Q: What does AM05 give for Pt3PdGeSi3 (Pm)?
A: The density of states within about 0.2 eV of the Fermi level is 0.237 states/eV per atom.

Q: What does LAK give for W2CoAl5 (P4/mmm, tetragonal) (ε_[100] = +1.5%, uniaxial)?
A: The density of states within about 0.2 eV of the Fermi level is 0.262 states/eV per atom, the spin polarisation near the Fermi level is -62.22 % and the largest spin moment on one atom is 1.845 μB.